Computed values

V2FeCoIr2Al2 in P-4m2 | r2SCAN | volume-specific absorption cross-section σ_abs/V of a small sphere in H₂O (400–700 nm) 8.8 μm²/μm³ | volume-specific absorption cross-section σ_abs/V of a small sphere in H₂O (700–1350 nm) 4.3 μm²/μm³
Pd3CuZn2 in P4/mmm | r2SCAN | volume-specific absorption cross-section σ_abs/V of a small sphere in H₂O (400–700 nm) 21 μm²/μm³ | volume-specific absorption cross-section σ_abs/V of a small sphere in H₂O (700–1350 nm) 5.4 μm²/μm³
Li4Pd3 in I4/mmm | r2SCAN | volume-specific absorption cross-section σ_abs/V of a small sphere in H₂O (400–700 nm) 28 μm²/μm³ | volume-specific absorption cross-section σ_abs/V of a small sphere in H₂O (700–1350 nm) 5.9 μm²/μm³
CsCd2F6 in P-31m | r2SCAN | volume-specific absorption cross-section σ_abs/V of a small sphere in H₂O (400–700 nm) 9.4 μm²/μm³ | volume-specific absorption cross-section σ_abs/V of a small sphere in H₂O (700–1350 nm) 12 μm²/μm³
La2Pd3AgGe4 in P-4m2 | r2SCAN | volume-specific absorption cross-section σ_abs/V of a small sphere in H₂O (400–700 nm) 23 μm²/μm³ | volume-specific absorption cross-section σ_abs/V of a small sphere in H₂O (700–1350 nm) 7.0 μm²/μm³
Ta2Ni2Ir in P4/mbm | r2SCAN | volume-specific absorption cross-section σ_abs/V of a small sphere in H₂O (400–700 nm) 8.0 μm²/μm³ | volume-specific absorption cross-section σ_abs/V of a small sphere in H₂O (700–1350 nm) 3.6 μm²/μm³
Hf3Zn5 in Cmcm | r2SCAN | volume-specific absorption cross-section σ_abs/V of a small sphere in H₂O (400–700 nm) 20 μm²/μm³ | volume-specific absorption cross-section σ_abs/V of a small sphere in H₂O (700–1350 nm) 4.8 μm²/μm³
MoNi2Pd in Pmmm | r2SCAN | volume-specific absorption cross-section σ_abs/V of a small sphere in H₂O (400–700 nm) 7.9 μm²/μm³ | volume-specific absorption cross-section σ_abs/V of a small sphere in H₂O (700–1350 nm) 3.1 μm²/μm³